Simulation summary

YAg4Ga (F-43m) by optB88-vdW -> enthalpy of formation -0.17 eV per atom
tetragonal BaGa4Ge3 (P4/mmm, no. 123) by PET-OMat-S (machine-learned potential) -> enthalpy of formation -0.19 eV per atom
rhombohedral AgBiSTe (R3m, no. 160) by PET-OMAD-S (machine-learned potential) -> enthalpy of formation -0.19 eV per atom
orthorhombic V2TiMoSi4 (Pmm2, no. 25) by DFT (PBEsol) -> enthalpy of formation -0.42 eV per atom
Sr8Co3Ru (Pm-3m) by MACE-MPA-0 (machine-learned potential) -> enthalpy of formation 0.49 eV per atom
cubic PdZn2 (Fm-3m, no. 225) by r2SCAN meta-GGA -> enthalpy of formation -0.24 eV per atom
NaZnP (P63/mmc) by r2SCAN meta-GGA -> enthalpy of formation -0.55 eV per atom
tetragonal LiAlSe2 (I-42d, no. 122) by PET-OMAD-S (machine-learned potential) -> enthalpy of formation -1.05 eV per atom
tetragonal Ti5W (P4/mmm, no. 123) by PET-OMat-S (machine-learned potential) -> enthalpy of formation 0.07 eV per atom
CsZnInBr6 (P312) by PET-OMAD-S (machine-learned potential) -> enthalpy of formation -1.18 eV per atom
AgNiSn (P4/nmm) by MACE-MPA-0 (machine-learned potential) -> enthalpy of formation -0.04 eV per atom
Heusler TiFe2Sn by BEEF-vdW -> enthalpy of formation -0.25 eV per atom
tetragonal V3Au2 (I4/mmm, no. 139) by SevenNet-l3i5 (machine-learned potential) (remark: doubtful: it relaxed to a cell whose proportions differ from the given one's by over 8%) -> enthalpy of formation -0.09 eV per atom
cubic VFe4Pd (F-43m, no. 216) by rev-vdW-DF2 (remark: doubtful) -> enthalpy of formation -0.07 eV per atom
monoclinic In3GaN2Sb2 (C2/m, no. 12) by DFT (PBEsol) -> enthalpy of formation 0.38 eV per atom
Ge2SnN4 (R3m) by r2SCAN meta-GGA (remark: doubtful: two programs disagree under PBEsol) -> enthalpy of formation 0.06 eV per atom